Computed values

r2SCAN+rVV10 gives substitutional Zr on the Al site (Zr_Al) in AlSb a Zr–Sb nearest-neighbour bond length for charge +1 of 2.81 Å, an off-centre displacement of the Zr atom at charge +1 of 0.18 Å, a Zr–Sb nearest-neighbour bond length for charge 0 of 2.81 Å, an off-centre displacement of the Zr atom at charge 0 of 0.15 Å, a Zr–Al nearest-neighbour bond length for charge -1 of 2.87 Å and an off-centre displacement of the Zr atom at charge -1 of 2.41 Å.